## N dangling bond (backed by two Si) near the interface of Si3N4 on GaN(1-100), 3.1 Å into the amorphous Si3N4 from interface 1, total charge 0, reaction: N• + H2 → N-H + H
r²SCAN results
remark: one path at one site in one model; not checked against measurements
E_IS relative to neutral DB + H2(g): 0.84 eV
transition-state energy relative to the isolated neutral dangling bond and gas-phase H2: 1.13 eV
final-state energy relative to the isolated neutral dangling bond and gas-phase H2: 0.29 eV
reaction energy from isolated reactants to isolated products: 0.35 eV